{"compound": "Rb3CaCu2F9", "space_group": "C2", "method": "r²SCAN+U", "largest on-site spin moment (sphere-integrated) [μB]": 0.80, "E(best non-AM order) − E(best AM order) [meV per magnetic atom]": -2.2}
{"compound": "Ca2Cu(PO4)2", "space_group": "C2/m", "method": "r²SCAN+U", "largest on-site spin moment (sphere-integrated) [μB]": 0.72}